Computed values

compound & space group & case & method & remark & result \\
\hline
C$_2$Ga$_2$Mo$_3$V (11$\bar{2}$0) surface & P3m1 & thickness t = 4.5 Å & DFT (LDA) & doubtful: it includes the strain energy of another functional's geometry & surface formation energy 2.76 J/m2 \\
CdZn3Se3Te & P3m1 & - & DFT-HSE06 & - & computed direct band gap 0.721 eV; hole eff. mass (directional harmonic avg.) 0.324 m_0 \\
ordered Cd$_{0.2}$Hg$_{0.8}$Se$_{0.4}$Te$_{0.6}$ & R3m & - & MACE-MPA-0 (machine-learned potential) & - & compression modulus 37 GPa \\
CsO$_3$ & P2$_1$/c & - & DFT-PBEsol & - & density of states within about 0.4 eV of the Fermi energy 0.658 states/eV per atom \\
Ni$_4$Pt$_8$TaV$_3$ & I222 & - & DFT-PBEsol & - & magnetic moment per atom 0.03 μB/atom \\
N$_5$Nb$_4$ & I4/m & C$_{N}$ (5-fold site), 1 of 20 replaced & DFT-r2SCAN & - & lattice parameter a 6.895 angstrom; cell parameter along the c axis 4.278 angstrom; mean distance between the dopant and its 5 nearest neighbours 2.156 angstrom; atomic volume change ΔΩ/Ω$_0$ 0.409 % \\
Pt3Ag5 & P4/mmm & - & DFT-r2SCAN & - & lattice parameter a 2.822 angstrom; cell parameter along the c axis 16.48 angstrom \\
ordered Sc$_{0.4}$In$_{0.2}$Al$_{0.4}$N (010) surface & Imm2 & thickness t = 6.6 Å & MACE-MPA-0 (machine-learned potential) & - & surface formation energy 0.88 J/m2 \\
La$_2$P$_2$PtRh & P$\bar{6}$m2 & - & r2SCAN+D3(BJ) & - & mean atomic volume 20.6 Å3/atom \\
Al$_2$CuGaIr$_2$Ti$_3$ & Amm2 & - & vdW-DF-C09 & - & density of states within about 0.2 eV of the Fermi energy 0.451 states/eV per atom \\
Al$_8$Fe$_4$Lu & I4/mmm & neutral V$_{Al}$ (12-fold site), 26-atom host supercell & DFT-PBEsol & - & density of states within about 0.4 eV of the Fermi energy 0.651 states/eV per atom; spin polarisation near the Fermi level -22.87 %; M$_{tot}$ per cell 10.23 μB; maximum local spin moment 1.436 μB \\
CuIn$_4$Pd$_5$ & P4/mmm & - & PET-MAD-S 1.6 (machine-learned potential) & - & mean atomic volume 16.7 Å3/atom \\
ordered Mg$_{0.2}$Cd$_{0.8}$Te & R3m & - & DFT-r2SCAN & - & hole eff. mass (directional harmonic avg.) 0.272 m_0 \\
VTaGe & P-62m & - & MACE-MPA-0 (machine-learned potential) & - & ΔE$_f$ -0.37 eV/atom \\
ordered BaSe$_{1.5}$S$_{0.5}$ & P1 & neutral V$_{Ba}$ (site 2 of 2), vs. pure elements, 36 atoms/cell & DFT-PBEsol & - & energy of formation 6.09 eV \\
AgInSrZn$_2$ & Imm2 & - & DFT-r2SCAN & - & lattice parameter a 4.429 angstrom; lattice constant b 4.441 angstrom; cell parameter along the c axis 11.53 angstrom; crystallographic density D$_x$ 6.458 g/cc; mean nearest-neighbour distance 2.791 angstrom; shortest nearest-neighbor distance 2.602 angstrom \\
kieserite-type H$_2$MnO$_5$Se & - & - & DFT-r2SCAN & not the ground state & lattice parameter a 7.092 angstrom; lattice constant b 8.252 angstrom; cell parameter along the c axis 7.870 angstrom \\
Al$_2$CuPtTi$_2$ & P$\bar{6}$m2 & - & DFT-PBEsol & - & ΔE$_f$ -0.61 eV/atom \\
MgMoZr$_2$ & P4/mmm & - & DFT-HSE06 & doubtful: it includes the strain energy of another functional's geometry & ΔE$_f$ -0.01 eV/atom \\
Nb$_{14}$RhW & Cmmm & neutral W$_{Nb}$ (site 3 of 6), 32-atom host supercell & DFT-r2SCAN & - & average outward breathing displacement of the defect's nearest neighbours -0.028 angstrom; maximum host-atom displacement 0.033 angstrom \\
GaNiV & P6$_3$/mmc & neutral Ga$_{Ni}$, 36-atom host supercell & HISS & - & density of states within about 0.4 eV of the Fermi energy 0.401 states/eV per atom \\
antiperovskite AsCr$_3$N & - & - & DFT-HSE06 & - & computed E$_{gap}$ 0.00 eV \\
IrK$_2$O$_4$ & C2/m & neutral V$_{Ir}$, 28-atom host supercell & DFT-r2SCAN & - & density of states within about 0.4 eV of the Fermi energy 0.359 states/eV per atom; spin polarisation near the Fermi level 61.54 %; M$_{tot}$ per cell 0.998 μB \\
Ga$_3$NPSb & P3m1 & - & DFT-PBEsol & - & density of states within about 0.2 eV of the Fermi energy 0.178 states/eV per atom; arithmetic mean of the Voigt and Reuss shear moduli 32.13 GPa; VRH Young's modulus 84.45 GPa; C$_{11}$ 115.1 GPa; C$_{12}$ 55.74 GPa; C$_{13}$ 47.30 GPa \\